First-principles data

## trigonal LiLuO2 in P3m1, trigonal
DFT-r2SCAN results
bulk modulus B: 103 GPa

## Mg2TiN2 in P-3m1
r2SCAN+rVV10 results
volumetric mass density: 3.45 g/cm^3
formation energy ΔE_cp relative to the most competing phases: 77 meV/atom
crystal binding energy relative to isolated atoms: 4.86 eV per atom
Fermi-level density of states: 0.32 per eV per atom

## hexagonal Ba3Nb3O6(BO3)2 in P-62m, hexagonal
DFT-r2SCAN results
bulk modulus B: 147 GPa

## orthorhombic CaHf2N3 in Pnma, orthorhombic
DFT-r2SCAN results
calculated bandgap: 0.0 eV

## orthorhombic BeI2(110) slab in Ibam, orthorhombic
r2SCAN+rVV10 results
E_surf: 0.1 J m-2

## tetragonal NdZn2Ge2(116) slab in I4/mmm, tetragonal
DFT-r2SCAN results
E_surf: 0.7 J m-2

## triclinic PH7ClF3 in P1, triclinic
r2SCAN+rVV10 results
average volume per atom: 11 Å³/atom

## MoTc2Si in P4/mmm
DFT-PBEsol results
formation energy from the elements: -0.3 eV per atom